Nitrogen on the oxygen site complexed with a hydrogen interstitial defect ($\mathrm{N_{O}}$–$\mathrm{H_{i}}$) in C-type Sc$_2$O$_3$ (charge state 0) was studied in r2SCAN (remark: such values missed their lab check, which had only other elements), where its initial-state ΔBE(Sc 2p) vs. defect-free crystal (single atom at r = 2.1 Å from defect center) equals -0.23 eV, its initial-state ΔE$_B$(Sc 2p), defective minus perfect crystal, for a single atom 2.2 Å from the defect centre (lower signed value of 2 site types there) equals -0.22 eV, its initial-state ΔE$_B$(Sc 2p) w.r.t. perfect crystal (one atom at r = 2.2 Å from defect center, higher-valued of 2 site types at this r) equals -0.15 eV, its initial-state ΔBE(Sc 2p) vs. defect-free crystal (single atom at r = 2.7 Å from defect center) equals 0.14 eV, its mean initial-state Sc 2p binding energy shift of 2 atoms at 3.3 Å from the defect centre, relative to the pristine crystal equals 0.01 eV and its initial-state ΔBE(Sc 2p) vs. defect-free crystal (single atom at r = 3.4 Å from defect center) equals 0.03 eV.